Calculated properties

Ga₂AsP(100) (P4̄m2) [zincblende (110)]/Si(100) (Fd3̄m), fit 3
functional: r²SCAN+rVV10 with HSE06 band edges
valence band lineup (film measured from the substrate): -0.294 eV
conduction band lineup (film measured from the substrate): 0.350 eV

Pm-3m KMgF3(100) on Pbca PdS2(001)
functional: r²SCAN+rVV10 with HSE06 band edges
valence band lineup (film measured from the substrate): -3.86 eV
conduction band lineup (film measured from the substrate): 5.03 eV

LiCl(100) (Fm3̄m)/Si₂N₂O(110) (Cmc2₁)
functional: r²SCAN+rVV10 with HSE06 band edges
valence band lineup (film measured from the substrate): -0.932 eV
conduction band lineup (film measured from the substrate): 0.310 eV

LiH(100) (Fm3̄m)/NiO(100) (Fm3̄m)
functional: r²SCAN+rVV10 with HSE06 band edges
valence band lineup (film measured from the substrate): -0.770 eV
conduction band lineup (film measured from the substrate): -1.43 eV

MgCl₂(0001) (P3̄m1)/PrOI(001) (P4/nmm)
functional: r²SCAN+rVV10 with HSE06 band edges
remark: 4f levels left out
valence band lineup (film measured from the substrate): -2.21 eV
conduction band lineup (film measured from the substrate): 0.474 eV

BN(0001) (P6₃/mmc)/CdSe(0001)B (P6₃mc), fit 2
functional: r²SCAN+rVV10 with HSE06 band edges
valence band lineup (film measured from the substrate): -1.66 eV
conduction band lineup (film measured from the substrate): 2.40 eV

Fm-3m NaBr(100) on F-43m AlAs(100), fit 2
functional: r²SCAN+rVV10 with HSE06 band edges
valence band lineup (film measured from the substrate): -3.00 eV
conduction band lineup (film measured from the substrate): 0.360 eV

Fm-3m SrS(100) on Pnnm RuP2(101)
functional: r²SCAN+rVV10 with HSE06 band edges
valence band lineup (film measured from the substrate): -1.30 eV
conduction band lineup (film measured from the substrate): 1.07 eV

ZnTe(110) (F4̄3m)/MgAl₂C₂(0001) (P3̄m1)
functional: r²SCAN+rVV10 with HSE06 band edges
valence band lineup (film measured from the substrate): -0.0682 eV
conduction band lineup (film measured from the substrate): -0.560 eV

CaSe(100) (Fm3̄m)/ZrO₂(111) (P2₁/c)
functional: r²SCAN+rVV10 with HSE06 band edges
valence band lineup (film measured from the substrate): 2.66 eV
conduction band lineup (film measured from the substrate): 0.304 eV

LaTaO₄(100) (P2₁/c)/La₂Si₂O₇(011) (P2₁/c)
functional: r²SCAN+rVV10 with HSE06 band edges
valence band lineup (film measured from the substrate): 0.220 eV
conduction band lineup (film measured from the substrate): -1.73 eV

P63mc CdS(0001)B on R-3m Bi2Se3(0001), fit 2
functional: r²SCAN+rVV10 with HSE06 band edges
valence band lineup (film measured from the substrate): 0.258 eV
conduction band lineup (film measured from the substrate): 2.23 eV

Sr₃P₂O₈(011̄2) (R3̄m)/InP(110) (F4̄3m)
functional: r²SCAN+rVV10 with HSE06 band edges
valence band lineup (film measured from the substrate): -2.68 eV
conduction band lineup (film measured from the substrate): 3.47 eV

BaZrO₃(110) (Pm3̄m)/LaYO₃(100) (Pnma)
functional: r²SCAN+rVV10 with HSE06 band edges
valence band lineup (film measured from the substrate): -0.0731 eV
conduction band lineup (film measured from the substrate): -1.75 eV

F-43m SiGe(110) on Cmc21 Bi2SiO5(110)
functional: r²SCAN+rVV10 with HSE06 band edges
valence band lineup (film measured from the substrate): 2.57 eV
conduction band lineup (film measured from the substrate): -0.155 eV

CuAlS₂(101) (I4̄2d)/Y₃TaO₇(110) (C222₁), fit 2
functional: r²SCAN+rVV10 with HSE06 band edges
valence band lineup (film measured from the substrate): 2.20 eV
conduction band lineup (film measured from the substrate): 0.274 eV

BaF₂(111) (Fm3̄m)/InSe(0001) (P6₃/mmc)
functional: r²SCAN+rVV10 with HSE06 band edges
valence band lineup (film measured from the substrate): -3.19 eV
conduction band lineup (film measured from the substrate): 4.52 eV

K₂O(110) (Fm3̄m)/KPrO₂(101̄4) (R3̄m)
functional: r²SCAN+rVV10 with HSE06 band edges
remark: 4f levels left out
valence band lineup (film measured from the substrate): 0.658 eV
conduction band lineup (film measured from the substrate): -1.15 eV

P42/mnm SnO2(101) on R-3m Ba3As2O8(0001), fit 2
functional: r²SCAN+rVV10 with HSE06 band edges
valence band lineup (film measured from the substrate): -1.87 eV
conduction band lineup (film measured from the substrate): -5.29 eV

SrHfO₃(010) (Pnma)/AlInP₂(100) (P4̄m2) [zincblende (110)], fit 4
functional: r²SCAN+rVV10 with HSE06 band edges
valence band lineup (film measured from the substrate): -3.47 eV
conduction band lineup (film measured from the substrate): 0.0900 eV

AlSb(110) (F4̄3m)/CsS(101) (Immm)
functional: r²SCAN+rVV10 with HSE06 band edges
valence band lineup (film measured from the substrate): 0.668 eV
conduction band lineup (film measured from the substrate): -0.481 eV

RbHgF₃(100) (Pm3̄m)/CdSe(101̄0) (P6₃mc)
functional: r²SCAN+rVV10 with HSE06 band edges
valence band lineup (film measured from the substrate): -1.99 eV
conduction band lineup (film measured from the substrate): -1.22 eV

SrF₂(111) (Fm3̄m)/HfS₂(0001) (P3̄m1), fit 2
functional: r²SCAN+rVV10 with HSE06 band edges
valence band lineup (film measured from the substrate): -2.62 eV
conduction band lineup (film measured from the substrate): 4.61 eV

BaO(100) (Fm3̄m)/BaO₂(001) (I4/mmm)
functional: r²SCAN+rVV10 with HSE06 band edges
valence band lineup (film measured from the substrate): 0.865 eV
conduction band lineup (film measured from the substrate): 0.235 eV

B(112̄0) (R3̄m)/BaTiO₃(110) (P4mm)
functional: r²SCAN+rVV10 with HSE06 band edges
valence band lineup (film measured from the substrate): 3.61 eV
conduction band lineup (film measured from the substrate): 2.38 eV

CaF₂(111) (Fm3̄m)/PtS(101) (P4₂/mmc)
functional: r²SCAN+rVV10 with HSE06 band edges
valence band lineup (film measured from the substrate): -4.23 eV
conduction band lineup (film measured from the substrate): 3.70 eV

ThOSe(001) (P4/nmm)/BaSnO₃(100) (Pm3̄m), fit 3
functional: r²SCAN+rVV10 with HSE06 band edges
valence band lineup (film measured from the substrate): 1.73 eV
conduction band lineup (film measured from the substrate): 0.453 eV

Al₂O₃(0001) (R3̄c)/CdTe(111)B (F4̄3m), fit 2
functional: r²SCAN+rVV10 with HSE06 band edges
valence band lineup (film measured from the substrate): -0.895 eV
conduction band lineup (film measured from the substrate): 6.01 eV

AgI(110) (F4̄3m)/CeO₂(110) (Fm3̄m)
functional: r²SCAN+rVV10 with HSE06 band edges
valence band lineup (film measured from the substrate): 1.83 eV
conduction band lineup (film measured from the substrate): 0.630 eV

Si(100) (Fd3̄m)/MgSe(100) (Fm3̄m)
functional: r²SCAN+rVV10 with HSE06 band edges
valence band lineup (film measured from the substrate): 1.18 eV
conduction band lineup (film measured from the substrate): -0.245 eV

BaTe(100) (Fm3̄m)/ZrO₂(100) (Pca2₁)
functional: r²SCAN+rVV10 with HSE06 band edges
valence band lineup (film measured from the substrate): 3.11 eV
conduction band lineup (film measured from the substrate): -0.348 eV

MgF₂(101) (P4₂/mnm)/PtF₄(100) (Fdd2), fit 2
functional: r²SCAN+rVV10 with HSE06 band edges
valence band lineup (film measured from the substrate): -1.95 eV
conduction band lineup (film measured from the substrate): 4.38 eV